Calculated properties

With GGA-PBEsol, we obtain for rhombohedral CaSi2 (R-3m) (remark: not checked against measurements) a Schottky defect formation energy per formula unit, non-interacting defects of 3.19 eV, an antisite defect pair formation energy in the dilute limit, without binding energy of 5.33 eV, a Ca Frenkel pair formation energy for well-separated defects of 4.64 eV and a Si Frenkel pair formation energy for well-separated defects of 2.81 eV. With r²SCAN, we obtain for an O atom (bonded to 1 In and 2 Ga; 2.77 Å from the defect) at an O vacancy (charge 0; the missing O was bonded to 1 In, 1 Ga and 2 Zn; nearest metals Ga at 1.5 Å, In at 1.9 Å, Zn at 2.2 Å, Zn at 2.5 Å and In at 3.5 Å) in a-InGaZnO4 (cooling rate 270 K/ps) (remark: not checked against measurements; a learned potential made the glass; with the core hole its sign may differ) an initial-state oxygen 1s core-electron binding energy minus its mean value in the film without defects of 0.27 eV and an initial-state O 1s core-level shift (CLS) from the same atom's binding energy in the pristine structure of -0.13 eV.